formula; symmetry; system; method; remark; result
UAs; Pm-3m; (110) surface, 7.3 Å film; DFT-PBEsol; doubtful: the result may have an error that comes from the set-up or the analysis; max. atomic spin moment m_s 2.251 μB
tetragonal Ga2Ti6C; P4/mmm, tetragonal; tantalum-on-titanium substitution (TaTi) (12-fold site), 1 in 24; PBEsol+DMFT; -; "largest long-lived d-shell local moment in the paramagnetic state 0.332 μB; largest instantaneous d-shell magnetic moment 1.677 μB"
trigonal LaSrNaBr6; P3, trigonal; neutral interstitial strontium (Sr_i), 27-atom cell; DFT-PBEsol; -; "calculated largest energy gap near the Fermi level 3.554 eV; calculated occupied-unoccupied gap 0.000 eV"
tetragonal Mo5Ta2Ti; I4/mmm, tetragonal; -; MACE-MPA-0 (machine-learned potential); -; volume 16.4 Å^3/atom
tetragonal Cu8Pd; I4/mmm, tetragonal; (100) surface, 11.5 Å film; DFT (r2SCAN); doubtful; N(E) within ~0.2 eV of E_F 0.326 states/eV per atom
tetragonal Al2S3; I41md, tetragonal; neutral vacancy on the sulfur sublattice (VS) (2-fold site), 40-atom cell, S-rich; r2SCAN+D3(BJ)-ATM; -; defect formation enthalpy ΔH_f 3.69 eV
hexagonal PtRh5; P-62m, hexagonal; neutral rhodium-on-platinum antisite (RhPt), 36-atom cell; DFT (r2SCAN); -; N(E) within ~0.4 eV of E_F 1.688 states/eV per atom
hexagonal Bi2Ti6P; P-62m, hexagonal; -; DFT-PBEsol; -; volume 17.7 Å^3/atom
tetragonal NbTa2ZrN4; P4mm, tetragonal; (110) surface, 8.8 Å film; hybrid DFT (HSE06); -; WF 2.54 eV
tetragonal Ti2PdGe2; P4/mbm, tetragonal; (100) surface, 12.8 Å film; DFT (LDA); -; N(E) within ~0.2 eV of E_F 0.913 states/eV per atom
rhombohedral ordered Hg0.2Zn0.8S0.4Te0.6; R3m, rhombohedral; (11-20) surface, 4.1 Å film; DFT (r2SCAN); -; electron affinity (EA) 3.24 eV
tetragonal PdPt3Hf2; P4mm, tetragonal; (110) surface, 9.7 Å film; hybrid DFT (HSE06); doubtful: it includes the strain energy of another functional's geometry; surface energy 1.50 J/m²
monoclinic ordered ZrSn0.125Si0.375Ge0.5; Cm, monoclinic; -; PET-OMat-S (machine-learned potential); -; formation energy per atom -0.78 eV/atom
Sc6Pd2GaSn3; I4mm; -; DFT (r2SCAN); -; "N(E) within ~0.4 eV of E_F 0.716 states/eV per atom; energy relative to the composition-weighted average of Sc3PdGa2 and Sc3PdSn2 in their P4/mmm forms 11.35 meV/atom"
RhCoNiAl3; P3m1; In substituting for Al (next to 6 Al, 3 Co, 2 Ni and 3 Rh), 16.7% In; hybrid DFT (HSE06); doubtful; total magnetization of the cell 3.717 μB
rhombohedral CuCo4; R-3m, rhombohedral; -; DFT (r2SCAN); -; "N(E) within ~0.2 eV of E_F 0.638 states/eV per atom; spin polarization ratio near the Fermi energy -59.89 %; max. atomic spin moment m_s 1.843 μB"
rhombohedral Ni2PdPt; R-3m, rhombohedral; (11-20) surface, 8.0 Å film; GAM; doubtful: it includes the strain energy of another functional's geometry; surface energy 1.70 J/m²
vacancy-ordered double perovskite Cs2TeBr6; -; neutral vacancy on the bromine sublattice (VBr), 36-atom cell; r2SCAN+D4; -; "total magnetization of the cell 1 μB; max. atomic spin moment m_s 0.374 μB"
orthorhombic ordered Mg0.5Cd0.25Hg0.25Te; Amm2, orthorhombic; neutral vacancy on the magnesium sublattice (VMg), 32-atom cell; PBEsol+D3(BJ); doubtful: the moment doesn't fit the electron count, so bands are partly filled on this k-mesh; "total magnetization of the cell 0.841 μB; max. atomic spin moment m_s 0.204 μB"
tetragonal CoHfSi; P4/nmm, tetragonal; (100) surface, 5.5 Å film; hybrid DFT (HSE06); doubtful: it includes the strain energy of another functional's geometry; surface energy 2.76 J/m²
triclinic TaZrSr2O6; P-1, triclinic; neutral vacancy on the oxygen sublattice (VO) (site 1 of 3), 30-atom cell, from the pure elements; DFT-PBEsol; -; defect formation enthalpy ΔH_f 6.52 eV
TaPt; P4/mmm; (110) surface, 17.8 Å film; DFT-PBEsol; -; N(E) within ~0.2 eV of E_F 0.691 states/eV per atom
ZrNi2Al5; I4/mmm; Ti substituting for Zr, 1 in 5; DFT (r2SCAN); -; N(E) within ~0.4 eV of E_F 0.305 states/eV per atom
trigonal WAl2O6; P-31m, trigonal; (11-20) surface, 9.5 Å film; hybrid DFT (HSE06); -; electron affinity (EA) 4.53 eV
cubic GaZnScCa; F-43m, cubic; (110) surface, 7.3 Å film; DFT (LDA); -; N(E) within ~0.2 eV of E_F 0.665 states/eV per atom
trigonal In3CuNi; P3m1, trigonal; neutral copper-on-nickel antisite (CuNi), 30-atom cell, from the pure elements; DFT (r2SCAN); -; defect formation enthalpy ΔH_f 0.68 eV
Cs3ReO4; I-42m; (100) surface, 10.1 Å film; hybrid DFT (HSE06); -; calculated energy band gap 1.80 eV
rhombohedral Ni3MgF8; R-3m, rhombohedral; -; HSE03; -; max. atomic spin moment m_s 1.784 μB
monoclinic CdCu2GeSe2Te2; C2, monoclinic; iron-on-germanium substitution (FeGe), 1 in 4; DFT (r2SCAN); -; "total magnetization of the cell 4 μB; max. atomic spin moment m_s 3.511 μB"
tetragonal ordered Zr0.5Ti0.5Pd; P4/mmm, tetragonal; (110) surface, 10.8 Å film; DFT (LDA); -; WF 3.66 eV
orthorhombic CuBiSrS2Se; Cmcm, orthorhombic; -; DFT-PBEsol; -; volume 23.3 Å^3/atom
tetragonal ordered PbSe0.8Te0.2; I4/mmm, tetragonal; (001) surface, 15.4 Å film; DFT (r2SCAN); -; electron affinity (EA) 3.78 eV